Crystal  Space group  Theory  Calculated electronic band gap [eV]
Zr6P2O  C2/m  DFT-r2SCAN  0.0